Simulation summary

At the r²SCAN level, the crystalline Mo3YN4–ZrO2 interface, with 2 interfacial O atoms per nm² (remark: a learned potential made the glass; this method failed its lab check) shows a Φm,eff of 4.127 eV.